First-principles data

Formula, System, Method, Remark, Result
a-Si3N4 with an areal density of 4.3 per nm² for NH2 and 4.3 per nm² for NH, "(benzene)(1,3-cyclohexadiene)ruthenium adsorbed on a full inhibitor layer of acetylacetone (enol) (bound by Hacac + NH2* → C5H7O2* + NH3; 3.4 per nm²), less one molecule per cell,, 1.16 nm² cell, gas at 10 Pa", transition-state theory on r2SCAN+rVV10, not checked against measurements; one patch of a glass that a learned potential made; the slab has a lower form; with estimated vibrations, "common logarithm of the fraction of sites occupied by the intact molecule at equilibrium at 250 °C, disregarding reactions -8.2"
bare (111) face of copper, "trimethoxy(propyl)silane adsorbed, 1.48 nm² cell, gas at 10 Pa", transition-state theory on rev-vdW-DF2//r2SCAN+rVV10, this method missed its lab check on desorption, "common logarithm of the fraction of sites occupied by the intact molecule at equilibrium at 250 °C, disregarding reactions -6.6"
"model SiOCH: methylated a-SiO2, 2.8 Si-CH3 nm⁻², 1.4 OH nm⁻²", "chlorotrimethylsilane adsorbed, 1.45 nm² cell, gas at 10 Pa", transition-state theory on HSE06-D3(BJ)//r2SCAN+rVV10, not checked against measurements; one patch of a glass that a learned potential made; the slab may have a lower form, "common logarithm of the fraction of sites occupied by the intact molecule at equilibrium at 250 °C, disregarding reactions -6.0"
bare (110) face of tungsten, "MoCl5 adsorbed on a full inhibitor layer of acetic acid (bound by AcOH → C2H3O2* + ½ H2; 7.4 per nm²), 1.48 nm² cell, gas at 10 Pa", transition-state theory on optB88-vdW//r2SCAN+rVV10, "not checked against measurements; each molecule is taken to wait as the bound ion; the adsorbed precursor is ionized, so this holds only at about one per cell; with estimated vibrations", "common logarithm of the fraction of sites occupied by the intact molecule at equilibrium at 400 °C, disregarding reactions -1.3"